Computed values

r²SCAN run on Mn6AlGe [#123] finished: volume = 13.9 Å³/atom
r2SCAN+rVV10 run on Gd5Ni2Sb [#140] finished: largest atomic moment = 7.38 μB, magnetisation = 2.31 T, size of the spin polarisation at Fermi level = 43 %, lead of parallel spins over the best other order = 15 meV per magnetic atom
r²SCAN run on Mo2As3 [C2/m] finished: calculated band gap = 0.00 eV
r²SCAN run on beta-tantalum oxynitride [#14] finished: shear modulus = 142 GPa, Young's modulus = 366 GPa
an independent-particle absorption spectrum (r2SCAN+rVV10, shifted to G0W0's gap) run on Sb2Te2S [#166] (remark: 0.37 eV above the gap) finished: photon energy at which absorption reaches 1 per μm = 0.86 eV
r²SCAN run on ZrTe4 [P4/mcc], (110) surface finished: work function = 4.59 eV
r2SCAN+rVV10 run on LaMoO4(22-1) surface [#14] (remark: perhaps lowered by a distortion) finished: surface energy = 0.91 J/m2
r²SCAN run on ScHf3 [P63/mmc] finished: magnetic moment = 0.00 μB/atom
r2SCAN+rVV10 run on RbIn2As2 [#12] finished: volume = 30.0 Å³/atom
r²SCAN run on Zr2CoNi [#38] finished: magnetic moment = 0.00 μB/atom
r²SCAN run on DyZnAsO [P4/nmm] finished: lattice thermal conductivity along a at 300 K by the Boltzmann equation in r2SCAN = 7.31 W/(m K), lattice thermal conductivity along b at 300 K by the Boltzmann equation in r2SCAN = 7.31 W/(m K), lattice thermal conductivity along c at 300 K by the Boltzmann equation in r2SCAN = 2.69 W/(m K), free path beyond which half of the heat is carried at 300 K by the Boltzmann equation in r2SCAN = 17.7 nm, mean lattice thermal conductivity with one isotope of each element at 300 K by the Boltzmann equation in r2SCAN = 5.81 W/(m K), share of the heat-carrying phonons' scattering that is by four-phonon collisions at 300 K by the Boltzmann equation in r2SCAN = 8.0 %
r2SCAN+U run on bunsenite (nickel oxide) finished: free path beyond which half of the heat is carried at 300 K by the Boltzmann equation in r2SCAN+U = 161.2 nm, share of the heat-carrying phonons' scattering that is by four-phonon collisions at 300 K by the Boltzmann equation in r2SCAN+U = 9.0 %
r²SCAN run on NaLa5Te8 [#82] finished: volume = 32.9 Å³/atom
r2SCAN, from the Fermi surface run on Zr2Se3 [#12] finished: mean plasma frequency = 3.65 eV
r²SCAN run on Nb2CS MAX phase [P63/mmc] finished: shear modulus = 98 GPa, Young's modulus = 252 GPa
r2SCAN+rVV10 run on alpha-AgSbS2 [C2/c] finished: density = 5.25 g/cm³, energy above competing phases = -4 meV/atom, cohesive energy = 3.29 eV/atom [expt.: density = 5.25 g/cm³ (miargyrite, specific gravity of mineral)]
r2SCAN+rVV10 run on CsMgAlF6 [#74] finished: magnetic moment = 0.00 μB/atom
r²SCAN run on double perovskite Sr2YSbO6, temperature: 300 finished: lattice thermal conductivity in its best direction at 300 K by the Boltzmann equation in r2SCAN = 3.57 W/(m K), mean lattice thermal conductivity with one isotope of each element at 300 K by the Boltzmann equation in r2SCAN = 3.37 W/(m K), share of the heat-carrying phonons' scattering that is by four-phonon collisions at 300 K by the Boltzmann equation in r2SCAN = 10.0 %, free path beyond which half of the heat is carried at 300 K by the Boltzmann equation in r2SCAN = 32.0 nm, lattice thermal conductivity along a at 300 K by the Boltzmann equation in r2SCAN = 3.24 W/(m K), lattice thermal conductivity along b at 300 K by the Boltzmann equation in r2SCAN = 3.29 W/(m K)
r²SCAN run on BaSiO3 (barium metasilicate) [#2] finished: shear modulus = 25 GPa, Young's modulus = 66 GPa
Meep, on r2SCAN+U with the gap of HSE06 run on NiTiTeO6 [P42nm] finished: wire-grid extinction ratio at 248 nm = 18.6 dB, wire-grid transmittance at 248 nm = 54 %
Boltzmann equation in r2SCAN+rVV10 run on YCu2ScTe4 [#10] finished: share of the lattice thermal conductivity that is tunnelling between modes at 300 K by the Boltzmann equation in r2SCAN = 9.89 %, ratio of the best direction's lattice thermal conductivity to the worst's at 300 K by the Boltzmann equation in r2SCAN = 1.82, lattice thermal conductivity in its worst direction at 300 K by the Boltzmann equation in r2SCAN = 1.33 W/(m K), mean width of the phonons, as a share of their frequency, at 300 K by the Boltzmann equation in r2SCAN = 3.94 %, mean lattice thermal conductivity at 300 K by the Boltzmann equation in r2SCAN = 1.81 W/(m K)
r²SCAN run on ThCr2Si2-type LaCo2P2 finished: volume = 15.9 Å³/atom
r²SCAN run on YTiO3F [C2/m], (201) surface finished: surface energy = 0.78 J/m2
r2SCAN+U run on Cu2Zn3(PO4)4 [#1], spin-unpolarized finished: density = 4.09 g/cm³